Calculated properties

| compound | symmetry | method | shortest Te–Te distance [Å] | minimum protactinium–tellurium bond distance d_min [Å] | minimum francium–tellurium bond distance d_min [Å] |
|---|---|---|---|---|---|
| tetragonal Fr3PaTe8 | I-42m, no. 121 | r²SCAN+rVV10 | 2.76 | 3.04 | 3.72 |